Computed values

[LDA] MgCd2Zn3Se6 (P31m), +2.4% uniaxial strain along [1-100], other dimensions held: directionally averaged hole effective mass (harmonic mean) = 0.251 mₑ, E_strained − E_unstrained = 3.676 meV/atom, σ_uniaxial (tensile > 0) = 2.018 GPa
[PBE+D3(BJ)] YLiPCl (No. 160), +2.25% (0001) biaxial strain: directionally averaged hole effective mass (harmonic mean) = 2.448 mₑ, E_strained − E_unstrained = 6.679 meV/atom, average of the two in-plane principal stresses (tension taken as positive) = 2.372 GPa
[PBEsol] germanium(II) selenide (GeSe), 2D form: directionally averaged hole effective mass (harmonic mean) = 1.794 mₑ
[PBE] MnCdSeTe (No. 8) (remark: doubtful): directionally averaged hole effective mass (harmonic mean) = 0.414 mₑ